At the r²SCAN level, Ba3Cu2Si4 (C2/m) shows a shortest distance between two atoms of 2.386 Å.
At the HSE06 level, K4Pt2TeSe3 (Cm) shows a mean distance from Te to its 2 nearest neighbours of 2.613 Å and a mean distance from Se to its 2 nearest neighbours of 2.493 Å.
At the HSE06 level, the (100) surface of InGa4Sb5 (Imm2) (6.6 Å film) shows an ionization energy of 4.96 eV.
At the MACE-MPA-0 (machine-learned potential) level, a neutral palladium-on-antimony antisite (8-fold site) in CePdSb2 (P4/nmm) (32-atom cell, from the pure elements) shows a defect formation energy of 0.34 eV.
At the PBEsol level, ordered BaN3Br0.5Cl0.5 (Pm) shows an onset of strong absorption (10 per μm) of 4.412 eV, a reflectance at 589 nm of 13.12 %, a refractive index at 589 nm of 2.136, an extinction coefficient at 589 nm of 0.000, a refractive index at 193 nm of 1.873 and an extinction coefficient at 193 nm of 0.650.
According to HSE06, a molybdenum atom occupying a titanium lattice site (site 1 of 2) in HfTi2VN4 (P4mm) (1 in 8) has a density of states within about 0.4 eV of the Fermi level of 0.367 states/eV per atom.
According to PBEsol, the (1 1 0) facet of ordered Sr0.5Ca0.5Ga (Amm2) (9.1 Å film) has a mean distance to the nearest neighbour of 2.847 Å, a distance between the film's outermost nuclei of 7.669 Å and a shortest distance between two atoms of 2.598 Å.
At the SevenNet-0 (machine-learned potential) level, RuCo3Ni3 (R3m) shows an energy of formation of 0.09 eV/atom.